First-principles data

Task: estimate the EAM (force field) result for TiWAl6 (space group C2/m) (-0.5% uniaxial strain along [100]) (remark: doubtful: it relaxed to a cell whose proportions differ from the given one's by over 8%).
Answer: ΔE vs. the undeformed cell 0.079 meV atom⁻¹ and σ (uniaxial, tension positive) -0.317 GPa

Q: What does HSE06 give for CaTiH6 (space group R-3m, #166)?
A: The volume is 9.9 Å3/atom.

Q: What does optPBE-vdW give for Sc7Fe2Te2 (space group Imm2)?
A: The N(E) within ~0.4 eV of EF is 0.933 states/eV per atom, the spin polarisation near the Fermi level is -2.29 % and the largest on-site spin moment is 0.203 μB.

Q: What does HSE06+D3 give for rhombohedral S?
A: The effective mass of electrons is 1.30 m_0.

Task: estimate the SevenNet-l3i5 (machine-learned potential) result for Ge5SSe3Te (space group R3m, #160) (21% unlike-species pairs, R3m ordering).
Answer: relative energy vs. the R3m ordering with 29% heteroatomic pairs -0.050 meV atom⁻¹

Q: What does r2SCAN give for CdCN2 (space group I-42d, #122)?
A: The effective mass of electrons is 0.77 m_0.

Q: What does PBEsol give for Cs2SnO2 (space group P-1, #2) (using the Cs2PbO2 cell parameters)?
A: The effective mass of electrons is 0.80 m_0.

Task: estimate the r2SCAN result for Li2ZnSiS2Te2 (space group C2).
Answer: average Li-site bond length (4 nearest neighbors) 2.575 Å

Task: estimate the PBEsol result for In2Zr2Se3S3 (space group Pm, #6).
Answer: N(E) within ~0.2 eV of EF 0.524 states/eV per atom

Q: What does PBEsol give for FePt3 (space group I4/mmm, #139)?
A: The N(E) within ~0.2 eV of EF is 1.106 states/eV per atom, the mean Fermi speed is 2.777 10⁵ m/s, the spin polarisation near the Fermi level is -7.38 %, the largest on-site spin moment is 3.075 μB and the atomic orbital magnetic moment (most magnetic element) is 0.094 μB.
In the lab, FePt3 (Pm-3m) shows an ordered moment of 3.3 μB (for Fe).

Q: What does BEEF-vdW give for HgCd5S4Te2 (space group P3m1, #156)?
A: The theoretical E_gap is 0.00 eV.

Task: estimate the r²SCAN+rVV10 result for PtSeTe (space group P3m1, #156).
Answer: theoretical E_gap 0.00 eV

Task: estimate the MACE-MPA-0 (machine-learned potential) result for CoNi4Al5 (space group P3m1, #156) (biaxial ε∥ = -3.6%, (0001) plane).
Answer: volume 12.2 Å3/atom

Task: estimate the r²SCAN+SOC result for BaZnPbGa2 (space group Imm2, #44).
Answer: N(E) within ~0.2 eV of EF 0.297 states/eV per atom

Q: What does PBEsol give for ZrTaCSn (space group P3m1, #156) (33% unlike-species pairs, P3m1 ordering)?
A: The ΔEf is -0.67 eV/atom.

Q: What does PBEsol give for Sc2InN (space group R-3m, #166) (+1% [0001] uniaxial strain)?
A: The volume is 16.8 Å3/atom.